Computed values

## Sn2Ge3 (Cm), neutral O interstitial, 30-atom cell
WC results
DOS near EF (about ±0.4 eV): 0.080 states/eV per atom